DFT results

* sodium strontium tin selenide Na2SrSnSe4 (space group No. 121): HSE06+D3 calculated bandgap energy 2.9 eV
* Mn4FeGa intermetallic (space group No. 65): r2SCAN ρ_calc 7.02 g/cm^3, energy above the lowest-energy combination of other phases 39 meV per atom, cohesive energy E_c 3.48 eV atom⁻¹, D(E_F) 0.72 per eV per atom